DFT results

Calculations on the reaction Ru(C6H6)(chd)* → Ru(cyclo[CH2CHCHCHCHCH])(C6H6)* + H* on Ru(0001) precovered with 5.0 O per nm² (1.59 nm² cell, chd: 1,3-cyclohexadiene) with harmonic transition-state theory on rev-vdW-DF2 (remark: this method missed its lab check on clean surfaces' barriers; may be too fast, as any rise to the separated fragments isn't counted) yield a log10 of the forward rate constant in s⁻¹ (200 °C) of -0.2, a log10 of the forward rate constant in s⁻¹ (300 °C) of 2.0 and a log10 of the forward rate constant in s⁻¹ (400 °C) of 3.6.